First-principles data

We ran r2SCAN+rVV10 on Rb3Pu3SnSe8 [R-3m] and found that its electronic density of states N(EF) with SO coupling is 0.66 per eV per atom.

We ran r²SCAN on Sc2Ti2Sb2N [I4/mmm] and found that its electronic density of states N(EF) with SO coupling is 0.48 per eV per atom.

When Sc2Au2In [P4/mbm] is calculated with r²SCAN, the electronic density of states N(EF) with SO coupling is 0.48 per eV per atom.

When Mg2RhIrO8 [Cmmm] is calculated with r²SCAN, the electronic density of states N(EF) with SO coupling is 0.07 per eV per atom and the E_coh (SOC) is 4.55 eV per atom.

When SrPdPtGa2 [P4/nmm] is calculated with r²SCAN, the electronic density of states N(EF) with SO coupling is 0.54 per eV per atom.

When Zr6Pt7Ga16 [Fm-3m] is calculated with r²SCAN, the electronic density of states N(EF) with SO coupling is 0.27 per eV per atom.

We ran r²SCAN on ScTaCo2 [P4/mmm] and found that its electronic density of states N(EF) with SO coupling is 0.52 per eV per atom and its E_coh (SOC) is 5.48 eV per atom.

When Zr2IrGe2 [P4/mbm] is calculated with r²SCAN, the electronic density of states N(EF) with SO coupling is 0.62 per eV per atom.

We ran r²SCAN on Mg5Pt4Cu [P4/mmm] and found that its electronic density of states N(EF) with SO coupling is 0.23 per eV per atom and its E_coh (SOC) is 4.01 eV per atom.

We ran r²SCAN on TaMoPt2 [P4/mmm] and found that its electronic density of states N(EF) with SO coupling is 0.87 per eV per atom.

When La4IrPt2 [C2/m] is calculated with r²SCAN, the electronic density of states N(EF) with SO coupling is 0.68 per eV per atom and the E_coh (SOC) is 5.51 eV per atom.

When ordered YTe0.2Se0.8 [C2/m] is calculated with r2SCAN+rVV10, the electronic density of states N(EF) with SO coupling is 0.48 per eV per atom.

When TaCuAl2 [P4/mmm] is calculated with r²SCAN, the electronic density of states N(EF) with SO coupling is 0.25 per eV per atom and the E_coh (SOC) is 4.93 eV per atom.

When Sc6SnGe2Se3 [C2/m] is calculated with r²SCAN, the electronic density of states N(EF) with SO coupling is 0.21 per eV per atom.

We ran r²SCAN on V4AuGeN2 [P-6m2] and found that its electronic density of states N(EF) with SO coupling is 0.47 per eV per atom.

We ran r2SCAN+rVV10 on Sn4PSe3 [P2/c] and found that its electronic density of states N(EF) with SO coupling is 0.34 per eV per atom.